Calculated properties

Compound & Symmetry & Functional & Result \\
\hline
TlSr2CaCu2O7 & P4/mmm & r²SCAN & Vzz(Tl) -52.0 ×10²¹ V/m²; asymmetry parameter of the electric field gradient at Tl 0.00; Vzz(Sr) -3.83 ×10²¹ V/m²; asymmetry parameter of the electric field gradient at Sr 0.00; magnitude of the Sr quadrupole coupling constant 28.3 MHz; max. NQR freq. (Sr) 4.71 MHz \\
RhPd2Zn3 & P4/mmm & r²SCAN & L* value 80; CIELAB a* (+ red, − green) -2; colour coordinate b* 8; C* value in CIELAB color space 8 \\
Sc3NiIr2 & Cmmm & r²SCAN & shear modulus 52.4 GPa; tensile modulus 141 GPa; Poisson's ratio (μ) 0.35; crystallographic density Dx 9.80 g/cm³; inverse volume compressibility 155 GPa; universal anisotropy index A^U 2.3 \\
Y3NiGa2 & Pnma & r²SCAN & ΔEf -0.6 eV/atom \\